DFT results

Formula  Symmetry  Functional  Result
NaCaBiTi$_{3}$O$_{3}$F$_{12}$  No. 9  r2SCANh  magnetization M 0.00 Bohr magnetons per atom
Li6C3Cl2  Pbca  HSE06  calculated band gap 3.19 eV